First-principles data

A neutral Ga vacancy (6-fold site) in Ni6ZnGa8 (space group R-3) (30-atom cell, from the pure elements) was studied in SCAN+rVV10 (remark: doubtful: it includes the strain energy of another functional's geometry), where its defect formation energy equals 2.53 eV.

Within DFT (PBEsol), Ba2LaRuS6 (space group Fm-3m) (remark: not the ground state) is found to have a net moment of 0.27 μB per atom.

the (010) La3PSe2 surface (space group C2/m) (19.1 Å film) was studied in HSE06 hybrid DFT, where its density of states within about 0.2 eV of the Fermi level equals 0.396 states/eV per atom.

the (010) La2PdGe2 surface (space group C2/m) (6.6 Å film) was studied in r2SCAN meta-GGA, where its surface energy equals 1.26 J/m².

Within MGGAC, the (110) surface of MgHfZrPd (space group P4mm) (6.9 Å film) is found to have a density of states within about 0.2 eV of the Fermi level of 0.852 states/eV per atom.

Within HSE12s, the (001) surface of TiVSn (space group I4/mmm) (21.4 Å film) (remark: doubtful: it includes the strain energy of another functional's geometry) is found to have a surface energy of 0.99 J/m².

The (110) surface of Nb2Mo3 (space group P4/mmm) (6.7 Å film) was studied in HSE06 hybrid DFT (remark: doubtful: it includes the strain energy of another functional's geometry), where its surface energy equals 3.10 J/m².

the (001) PdNi4S8 surface (space group F-43m) (9.4 Å film) was studied in PET-OMat-S (machine-learned potential), where its surface energy equals 0.33 J/m².

Within DFT (PBEsol), the (010) Ga5AlP4As2 surface (space group Cm) (11.7 Å film) is found to have a surface energy of 0.76 J/m².

Neutral antisite As on the B sublattice (site 2 of 4) in InAl3B4As8 (space group Cm) (48-atom cell, from the pure elements) was studied in r2SCAN meta-GGA, where its defect formation energy equals 0.74 eV.

the (001) Ba3CaMg surface (space group Cmcm) (6.2 Å film) was studied in r2SCAN+SOC, where its density of states within about 0.2 eV of the Fermi level equals 1.192 states/eV per atom.

Within vdW-DF-cx, a neutral Li vacancy (site 2 of 3) in Li5CuO4 (space group C2/m) (40-atom cell) is found to have a net spin moment of the cell of 1 μB and a largest spin moment on one atom of 0.151 μB.